ZnTe in F-43m, Co on Zn's site, net spin 3 μB at charge 0 and 2 μB at charge -1 / r2SCAN (remark: such energies were too low in their lab check) / photon energy of vertical emission on electron capture at charge 0, if radiative 0.47 eV / Franck-Condon photoionization energy for electron release from charge -1 0.78 eV / photon energy of vertical emission on hole capture at charge -1, if radiative 1.03 eV / E_abs for hole photoemission to the valence band from q = 0 (vertical) 1.33 eV
the reaction MoF6* → MoF5* + F* on Mo(110) precovered with 14.3 Al per nm², 1.12 nm² cell / optB88-vdW//rev-vdW-DF2 (remark: the same calculation in rev-vdW-DF2 missed its lab check on clean surfaces' barriers; an adsorbed state may be short-lived; the saddle is mainly another motion than the bond's breaking) / E_a from the adsorbed reactant 0.24 eV